Co1 Pt1 (P-3m1), (10-10) surface plane, film thickness 4.6 Å by EAM (force field) -> E<sub>surf</sub> 2.21 J/m²
Au4 Mg1 Ti1 (P4/mmm), (110) surface plane, film thickness 9.6 Å by PET-OMAD-S (machine-learned potential) -> E<sub>surf</sub> 1.11 J/m²
KAuCdS2 (P2/c), (010) surface, 16.0 Å film by vdW-DF-C09 -> E<sub>surf</sub> 0.73 J/m²
antifluorite Rb2O (Fm-3m), (110) surface, 4.7 Å film by TM (remark: doubtful: it includes the strain energy of another functional's geometry) -> E<sub>surf</sub> 0.28 J/m²
Mo3 W4 (R3m), (11-20) surface plane, film thickness 8.9 Å by DFT (PBEsol) -> E<sub>surf</sub> 3.39 J/m²
Ge3 N4 O3 Y2 (P-42<sub>1</sub>m), (100) surface plane, film thickness 11.7 Å by DFT (PBEsol) -> E<sub>surf</sub> 1.76 J/m²
half-Heusler ErNiSb (F-43m), (110) surface plane, film thickness 6.6 Å by DFT (PBEsol) -> E<sub>surf</sub> 1.31 J/m²
As2 B2 Ga1 Sb1 (Imm2), (100) surface plane, film thickness 7.1 Å by DFT (LDA) (remark: doubtful: it includes the strain energy of another functional's geometry) -> E<sub>surf</sub> 0.88 J/m²
Pt1 Si2 Zr1 (Cmcm), (001) surface plane, film thickness 7.8 Å by DFT (r2SCAN) -> E<sub>surf</sub> 1.62 J/m²
Al1 Ga2 Sb3 (P6<sub>3</sub>mc), (10-10) surface plane, film thickness 7.5 Å by hybrid DFT (HSE06) -> E<sub>surf</sub> 0.48 J/m²
Bi1 In1 Se3 (Pnma), (100) surface plane, film thickness 9.8 Å by hybrid DFT (HSE06) -> E<sub>surf</sub> 0.22 J/m²
Si2 Ta2 W1 (P4/mbm), (100) surface plane, film thickness 13.1 Å by hybrid DFT (HSE06) (remark: doubtful: it includes the strain energy of another functional's geometry) -> E<sub>surf</sub> 2.54 J/m²
Cu1 Pt4 Sn1 (C2/m), (100) surface plane, film thickness 8.8 Å by DFT (r2SCAN) -> E<sub>surf</sub> 1.43 J/m²
Si1 Ta1 (P2<sub>1</sub>3), (001) surface plane, film thickness 10.0 Å by DFT (PBEsol) -> E<sub>surf</sub> 2.46 J/m²
H6 Li2 Pt1 (Fm-3m), (111) surface plane, film thickness 15.3 Å by WC (remark: doubtful: it includes the strain energy of another functional's geometry) -> E<sub>surf</sub> 0.22 J/m²
Ag5 Se4 Sr1 (Immm), (100) surface plane, film thickness 6.3 Å by DFT (PBEsol) -> E<sub>surf</sub> 0.50 J/m²
Co1 Ni1 Si1 (Pnma), (001) surface plane, film thickness 7.0 Å by hybrid DFT (HSE06) (remark: doubtful: it includes the strain energy of another functional's geometry) -> E<sub>surf</sub> 2.19 J/m²
Al3 Co1 Sn2 Y3 (P-62m), (10-10) surface plane, film thickness 12.4 Å by DFT (PBEsol) -> E<sub>surf</sub> 1.16 J/m²
NiAuSn4 (P21/c), (001) surface, 6.6 Å film by DFT (r2SCAN) -> E<sub>surf</sub> 0.40 J/m²
Mo1 Pd8 (I4/mmm), (110) surface plane, film thickness 5.8 Å by PET-OMAD-S (machine-learned potential) -> E<sub>surf</sub> 1.65 J/m²
Pb1 S1 Sn1 Te1 (P2<sub>1</sub>/m), (110) surface plane, film thickness 11.0 Å by TM (remark: doubtful: it includes the strain energy of another functional's geometry) -> E<sub>surf</sub> 0.29 J/m²
Au3 In3 Sb1 (R-3), (10-11) surface plane, film thickness 13.2 Å by MACE-MPA-0 (machine-learned potential) -> E<sub>surf</sub> 0.42 J/m²
SrCa2Ga2 (I4/mmm), (100) surface, 12.1 Å film by PET-MAD-S 1.6 (machine-learned potential) -> E<sub>surf</sub> 0.60 J/m²
Ir5 Pt1 (Cmmm), (010) surface plane, film thickness 11.6 Å by vdW-DF-cx (remark: doubtful: it includes the strain energy of another functional's geometry) -> E<sub>surf</sub> 4.09 J/m²